We ran r2SCAN on Gd4Ba3O9 (R32) and found that its mean atoms-in-molecules (AIM) basin volume for Ba is 26.0 Å^3, its mean atoms-in-molecules (AIM) basin volume for Gd is 15.1 Å^3 and its mean atoms-in-molecules (AIM) basin volume for O is 16.1 Å^3.
We ran r2SCAN on U2PaCs3O9 (P-3m1) and found that its mean atoms-in-molecules (AIM) basin volume for Cs is 27.6 Å^3, its mean atoms-in-molecules (AIM) basin volume for Pa is 15.8 Å^3, its mean atoms-in-molecules (AIM) basin volume for U is 15.5 Å^3 and its mean atoms-in-molecules (AIM) basin volume for O is 14.0 Å^3.